Simulation summary

crystal & space group & system & theory & substitution energy E_sub [eV] \\
\hline
BaSrPtO3 & No. 12 & Se_O (site 2 of 3), 1 in 18 & SevenNet-l3i5 (machine-learned potential) & 2.51 \\
L12 VCo3 & - & Fe_V, 1 in 8 & PET-OMat-S (machine-learned potential) & 1.03 \\